Calculated properties

* tetragonal AlSc2Zr (space group P4/mmm, tetragonal): PET-MAD-S 1.6 (machine-learned potential) C44 70.89 GPa, Poisson's ratio (Hill) 0.225, polycrystalline longitudinal sound velocity 5.834 km s⁻¹, isotropic aggregate V_S 3.475 km s⁻¹, Debye temperature derived from elastic moduli 409.9 K